Computed values

compound	system	method	remark	apparent activation energy relative to the gas-phase reactant [eV]
decomposition of *HCOOH to *HCO and *OH on (CH3)3CN-modified Mo(110) ((CH3)3CN coverage 1.7 nm⁻²)	in-plane cell area 1.75 nm²	RPBE//rev-vdW-DF2	any barrier to entering the layer is left out	-0.34
the reaction Rh(acac)3* → Rh(acac)2* + acac* on Rh(211) precovered with 1.1 acac per nm²	1.78 nm² cell, acac: acetylacetonate	optB88-vdW//rev-vdW-DF2	the same calculation in rev-vdW-DF2 missed its lab check on clean surfaces' barriers; any barrier to entering the layer is left out; DFT didn't follow the whole path	-1.58
HCOOH(ads) → HCOO(ads) + H(ads) on Ru(10-15) with 2.2 nm⁻² of preadsorbed trimethylenemethane	1.35 nm² cell, tmm: trimethylenemethane	optB88-vdW//rev-vdW-DF2	the same calculation in rev-vdW-DF2 missed its lab check on clean surfaces' barriers; the layer has a lower arrangement that the search missed; the barrier may be too high, as the path starts above the reactants' lowest state; counts from the reactant's rearranged layer; the top may be too high, as its layer is in a higher form than the reactant's; the search may have missed a lower arrangement of the layer; any barrier to entering the layer is left out	-0.64
reaction Ir(C2H4)2(acac)* → Ir(CH3C(O)CC(CH3)O)(C2H4)2* + H* on Ir(111) precovered with 5.6 CO per nm²	1.61 nm² cell, acac: acetylacetonate	RPBE//rev-vdW-DF2	the barrier may be too high, as the path starts above the reactants' lowest state	3.51